GaGe2Bi (space group I-42d)
functional: hybrid DFT (HSE06)
calculated band gap: 0.00 eV

triclinic GaAg2BSSe3 (space group P1), (001)-plane biaxial strain: +2%, cell clamped out of plane
functional: DFT (r2SCAN)
calculated band gap: 1.39 eV

trigonal PtTiHfS6 (space group P3m1)
functional: DFT (LDA)
calculated band gap: 0.00 eV

cubic ordered Mg0.25Zn0.75Se (space group P-43m), in the unit cell of MgZn3S4
functional: HISS+SOC
calculated band gap: 3.66 eV

Cu2CdSiS4 (space group Pmn21), -0.75% uniaxial strain along [010]
functional: GW (G0W0 from r2SCAN)
remark: doubtful: the differences between the cells may be largely numerical noise or rounding
calculated band gap: 1.89 eV
experimental value: unstrained Cu2CdSiS4 (orthorhombic, Pmn21): band gap 2.45 eV

rhombohedral B4PAsSb2 (space group R3m)
functional: hybrid DFT (HSE06)
calculated band gap: 1.09 eV

orthorhombic Rh4Ti2SiGe (space group Cmmm)
functional: hybrid DFT (HSE06)
calculated band gap: 0.00 eV

cubic Ru2NbGe (space group Fm-3m)
functional: DFT (LDA)
calculated band gap: 0.00 eV